Computed values

We ran DFT-PBEsol on Ru2GeSi (P21) and found that its volume per atom is 13.5 Å³ per atom. We ran DFT-PBE on In8PN3As4 (R3m) (remark: doubtful: it includes the strain energy of another functional's geometry) and found that its formation energy from the elements is 0.04 eV atom⁻¹.